First-principles data

1. reaction MoOF₄* + Zn* → MoOF₃* + ZnF* on Mo(110) precovered with 14.3 Zn per nm², slab area 1.12 × 10⁻¹⁴ cm² per cell: r2SCAN+rVV10//rev-vdW-DF2 (remark: the same calculation in rev-vdW-DF2 missed its lab check on clean surfaces' barriers; the barrier may be too low, as DFT didn't follow the whole path; DFT didn't follow the whole path) activation energy Ea (reference: reactants adsorbed separately) 0.20 eV
2. Langmuir-Hinshelwood step O* + C5H5* → OH* + cyclo[CCHCHCHCH]* on the (100) facet of Ir: optB88-vdW//rev-vdW-DF2 (remark: the same calculation in rev-vdW-DF2 missed its lab check) activation energy Ea (reference: reactants adsorbed separately) 1.14 eV
3. c-[C(CH₂O)CHCHCHCH]* + O* → c-[C(CHO)CHCHCHCH]* + OH* on Pt(111): rev-vdW-DF2 (remark: this method missed its lab check) activation energy Ea (reference: reactants adsorbed separately) 1.18 eV
4. reaction RuCl₂(CO)₃* + H* → RuCl(CO)₃* + HCl* on Ru(0001) precovered with 9.8 H per nm², slab area 1.02 × 10⁻¹⁴ cm² per cell: rev-vdW-DF2 (remark: this method missed its lab check on clean surfaces' barriers; the barrier may be too high, as the path starts above the reactants' lowest state; the barrier may be too low, as DFT didn't follow the whole path; DFT didn't follow the whole path) activation energy Ea (reference: reactants adsorbed separately) 1.47 eV
5. the reaction Al(CH3CH(CH2)CH3)2* + RuCl2(CO)3* → Al(CH3CH(CH2)CH3)2Cl* + RuCl(CO)3* on Al/Ru-terminated RuAl(110): rev-vdW-DF2 (remark: this method missed its lab check; the saddle has no imaginary mode on a rigid slab) activation energy Ea (reference: reactants adsorbed separately) 0.15 eV
6. hydrogenation of the surface acac ligand to Hacac* by H₂O*, leaving OH*, on Rh(100), Hacac: acetylacetone (enol), acac: acetylacetonate: optB88-vdW//rev-vdW-DF2 (remark: the same calculation in rev-vdW-DF2 missed its lab check) activation energy Ea (reference: reactants adsorbed separately) 0.14 eV
7. surface reaction Si₃H₈* + Br* ⟶ SiH₃SiH₂SiH₂* + HBr* over Si-terminated Mo₃Si(110) with 7.4 nm⁻² of preadsorbed Br, slab area 1.35 × 10⁻¹⁴ cm² per cell: RPBE//rev-vdW-DF2 (remark: it may split as it lands; the barrier may be too high, as the path starts above the reactants' lowest state; the layer rearranges into a higher form than its reference, and a lower one may exist) activation energy Ea (reference: reactants adsorbed separately) 3.19 eV
8. surface step WF₆* + Al* → WF₅* + AlF* on the (110) face of tungsten: r2SCAN+rVV10//rev-vdW-DF2 (remark: the same calculation in rev-vdW-DF2 missed its lab check; an adsorbed state has a lower form, perhaps behind a barrier; the saddle is only one stage's, and another may be higher; DFT didn't follow the whole path) activation energy Ea (reference: reactants adsorbed separately) 0.40 eV
9. Al(C₂H₅)₃Cl* + Cu* → Al(C₂H₅)₂Cl* + Cu(C₂H₅)* step on Al/Cu-terminated η2-phase CuAl(001) in the b < c < a axis setting: rev-vdW-DF2 (remark: this method missed its lab check; the saddle is only one stage's, and another may be higher; DFT didn't follow the whole path) activation energy Ea (reference: reactants adsorbed separately) 0.62 eV
10. Co(tmeda)Cl₂(ads) + SiCl₃(ads) → Co(tmeda)Cl(ads) + SiCl₄(ads) on CoSi₂(111) with Si termination, tmeda: tetramethylethylenediamine: r2SCAN+rVV10//rev-vdW-DF2 (remark: the same calculation in rev-vdW-DF2 missed its lab check; close to its periodic image, so may depend on the cell's size; further bonds break past the saddle; the top lies below the separated reactants or products) activation energy Ea (reference: reactants adsorbed separately) 0.41 eV
11. the reaction Hf(N(CH3)2)* + H* → Hf* + HN(CH3)2* on Hf/N-terminated HfN(100): optB88-vdW//rev-vdW-DF2 (remark: the same calculation in rev-vdW-DF2 missed its lab check; the saddle is only one stage's, and another may be higher; DFT didn't follow the whole path) activation energy Ea (reference: reactants adsorbed separately) 1.99 eV
12. reaction MoCp2* + H* → Mo(Cp)* + CpH* on Mo/N-terminated β-Mo2N(001): RPBE//rev-vdW-DF2 (remark: an adsorbate's ring lies on the surface, and has nearly left its metal; a lower path, on which other bonds change too, may exist; only an estimate, as no saddle converged) activation energy Ea (reference: reactants adsorbed separately) 2.32 eV
13. MoF₅* + SiI₃* -> MoF₄* + SiFI₃* on Si-terminated Mo₅Si₃ (110): RPBE//rev-vdW-DF2 activation energy Ea (reference: reactants adsorbed separately) 0.64 eV
14. reaction Si3H8* + F* → SiH3SiH2SiH2* + HF* on Si-terminated MnP-type RhSi(011) (axes b < a < c) precovered with 10.1 F per nm², slab area 1.58 × 10⁻¹⁴ cm² per cell: rev-vdW-DF2 (remark: this method missed its lab check on clean surfaces' barriers; the surface itself rearranges; the layer rearranges into a lower form than its reference; the layer has a lower arrangement that the search missed; may include a further rebuilding of the surface; only an estimate, as no saddle converged) activation energy Ea (reference: reactants adsorbed separately) 2.54 eV
15. reaction Zr(CH3)CpCl2* + H* → ZrCpCl2* + CH4* on Al-terminated D023-ZrAl3(110): r2SCAN+rVV10//rev-vdW-DF2 (remark: the same calculation in rev-vdW-DF2 missed its lab check) activation energy Ea (reference: reactants adsorbed separately) 0.90 eV
16. reaction Zr(MeCp)* + H* → Zr* + MeCpH* on Si-terminated ZrSi2(021) (axes c < a < b), MeCpH: 1-methylcyclopentadiene: r2SCAN+rVV10//rev-vdW-DF2 (remark: the same calculation in rev-vdW-DF2 missed its lab check; the path's real top is probably higher; only an estimate, as no saddle converged) activation energy Ea (reference: reactants adsorbed separately) 3.29 eV
17. reaction Cu(hfac)(cod)* + H* → Cu(cod)* + Hhfac* on Al-terminated θ-CuAl2(001) precovered with 13.7 H per nm², 1.83 nm² cell, Hhfac: hexafluoroacetylacetone (enol), cod: 1,5-cyclooctadiene, hfac: hexafluoroacetylacetonate: RPBE//rev-vdW-DF2 (remark: the surface itself rearranges; the layer rearranges into a higher form than its reference, and a lower one may exist; an adsorbed state may be short-lived; it may split as it lands; may include a further rebuilding of the surface; only an estimate, as no saddle converged) activation energy Ea (reference: reactants adsorbed separately) 1.91 eV